First-principles data

Q: What does ωB97M-V//ωB97X-D3(BJ) give for the gas-phase dissociative electron attachment e⁻ + GaMe2(NiPr2) → GaMe2 + NiPr2⁻ (remark: not checked against measurements)?
A: The thermochemical threshold at 0 K is 2.61 eV.